When Sb substituting for Se (site 3 of 4) in Hf2ZrS2Se4 in P3m1 (1 in 16) is calculated with PET-OMat-S+D3(BJ) (machine-learned potential), the ΔE_sub is 2.51 eV.
We ran DFT (LDA) on substitutional Al on the Fe site in Fe₄LaP₁₂ in Im3̄ (25% Al-doped) and found that its near-Fermi-level density of states (DOS, window half-width ≈ 0.4 eV) is 0.175 states/eV per atom.
We ran r2SCAN+rVV10 on Ge₂N₃Na(110) surface in Cmc2₁ (15.1 Å slab) and found that its ionization energy is 4.85 eV.
We ran DFT (PBE) on a neutral C interstitial in SnSi3C4 in R3m (32-atom cell) and found that its maximum change in position of a host atom is 0.487 angstrom.